Simulation summary

r2SCAN meta-GGA run on BaCuGa2 in #63, (001) face, 14.2 Å thick finished: work function = 3.01 eV
TM run on Ag5Al3 in #12, (100) face, 13.9 Å thick finished: work function = 4.30 eV
DFT (PBEsol) run on Y3Rh in #62, (100) face, 7.1 Å thick finished: work function = 3.16 eV
HSE06 hybrid DFT run on Ca3Mg2Ag in #123, (110) face, 5.2 Å thick finished: work function = 2.83 eV
r2SCAN meta-GGA run on NbMo4 in #87, (100) face, 7.1 Å thick finished: work function = 4.23 eV
r2SCAN meta-GGA run on BaPdP, (11-20)-oriented film, thickness ≈ 8 Å, indices referred to the ordered cell, La substituted for the outermost Ba finished: work function = 3.76 eV
DFT-LDA run on Ga8Al3 in #12, (100) face, 12.8 Å thick finished: work function = 4.46 eV
SOGGA run on RuCoNi in #12, (100) face, 20.9 Å thick (remark: doubtful) finished: work function = 4.53 eV
HLE17 run on GeSbTe3, substitutional arsenic on the germanium site in a sheet, As doping level: 14.3% (remark: doubtful: the run may have ended in a false, metastable or unconverged electronic or spin state) finished: work function = 6.17 eV
MVS run on Sr2PdAg in #123, (110) face, 10.6 Å thick finished: work function = 2.49 eV
DFT (PBEsol) run on V4Mo, (0001)-oriented film, ≈9-Å-thick layer, film plane {111} in the underlying cubic frame, outermost V exchanged for Ti finished: work function = 3.12 eV
optPBE-vdW run on Zr2PtPdGa2 in P-6m2, (11-20) surface, 4.5 Å film finished: work function = 4.57 eV
DFT (PBEsol) run on Hf2Ti2Se7Te, two-dimensional crystal finished: work function = 5.18 eV
r²SCAN+D3(BJ)-ATM run on Y3AgZn2 in P4/mmm, (101) surface, 10.1 Å film finished: work function = 3.36 eV
SG4 run on Ir3CuZn4 in #139, (100) face, 8.4 Å thick finished: work function = 4.70 eV
DFT (PBEsol) run on RuP3 in #2, (001) face, 18.1 Å thick finished: work function = 5.13 eV
vdW-DF-cx run on Mg2La3Au3Sn in #38, (010) face, 19.6 Å thick finished: work function = 2.40 eV
HSE06 hybrid DFT run on InAuZrTe3, (010)-oriented film, thickness ≈ 8 Å, indices referred to the ordered cell, Ag substituted for the outermost In (remark: doubtful) finished: work function = 4.28 eV
DFT-LDA run on Ti4NiGaN2 in #187, (11-20) face, 4.4 Å thick finished: work function = 3.67 eV
HSE06 hybrid DFT run on Hf3RhCo2Al3, (10-10) film, about 12 Å thick (on the ordered crystal's own axes), with Nb for the outermost Hf finished: work function = 4.25 eV
DFT-LDA run on MgCo2B2 in #139, (100) face, 3.4 Å thick finished: work function = 4.35 eV
HSE12s run on Ca2LaZn3 in #123, (101) face, 10.3 Å thick finished: work function = 3.02 eV
DFT (PBEsol) run on VPd, (001) film, about 12 Å thick, with Ag for the outermost Pd finished: work function = 4.42 eV
DFT (PBEsol) run on Ba2In6Sn in #164, (10-10) face, 11.7 Å thick finished: work function = 3.06 eV